First-principles data

Task: estimate the SevenNet-0 (machine-learned potential) result for ordered Si$_{1.5}$Ge$_{1.5}$N$_4$ (R$\bar{3}$m).
Answer: bulk modulus 281 GPa

Q: What does PBE+D3(BJ) give for ordered Zn$_{0.75}$Cd$_{0.25}$Cl$_{1.5}$Br$_{0.5}$ (P3m1)?
A: The bulk modulus is 23 GPa.